Computed values

A surface Rh atom (bonded to 9 Rh, and to Cl of the adsorbate; level with the adsorbate-free surface's top heavy atom; one of 5 alike) beside reacted SiCl4 (split into Cl3Si (on Rh) and Cl (on Rh)) on bare Rh(111) (coverage 1.01 per nm²) was studied in r²SCAN+rVV10 (remark: other products may be lower), where its minimum Rh–Rh bond length equals 2.62 Å, its longest Rh–Rh bond length equals 2.76 Å and its surface–adsorbate Rh–Cl bond length equals 2.43 Å.

A surface Al atom (bonded to 6 Ni and 2 Al, and to F of the adsorbate; 0.1 Å above the adsorbate-free surface's top heavy atom) beside reacted hexafluorobutadiene (split into 2 × F (on Al) and C4F4 (on Al and Ni)) on NiAl(110) (clean surface) (coverage 1.08 per nm²) was studied in r²SCAN+rVV10 (remark: other products may be lower), where its distance from Al to its nearest bonded Ni neighbour equals 2.46 Å, its longest Al-Ni bond distance equals 2.63 Å, its minimum Al–Al bond length equals 2.77 Å, its longest Al–Al bond length equals 2.79 Å and its surface–adsorbate Al–F bond length equals 1.87 Å.

the acid dissociation [Mg(NH3)(H2O)5]²⁺ ⇌ [Mg(NH3)(OH)(H2O)4]⁺ + H⁺ in water was studied in ωB97M-V/SMD//B3LYP-D4 with no outer waters and a literature proton hydration energy (remark: this method missed its lab check; the method's mean absolute error on like measurements is 4.1 log units), where its pK_a at 25 °C equals 10.3 and its standard molar Gibbs energy of reaction at 25 °C equals 59.0 kJ/mol.

hydrolysis of the Ga–Sb bond in the GaSb cluster model Ga(OH)2(H2O)-SbH2 by H2O in aqueous solution (3 further explicit waters, in pure water, hydrolysis) was studied in PBE0-D3(BJ)/SMD//B3LYP-D4 (remark: this method missed its lab check; includes the metal's uptake of water; the metal may hold too few waters), where its ΔG of the reactant complex vs. separated reactants (25 °C) equals -10.9 kJ/mol, its free energy of TS1 (H transfer) relative to isolated reactants at 25 °C equals 84.1 kJ/mol, its ΔG(intermediate) vs. separated reactants (bond intact, no new ligand on the metal except H2O, 25 °C) equals 50.5 kJ/mol, its Gibbs energy of the second transition state relative to the separated reactants (Ga-O forms and Ga-Sb breaks, 25 °C) equals 65.0 kJ/mol and its ΔG_PC relative to isolated reactants (T = 25 °C) equals 11.3 kJ/mol.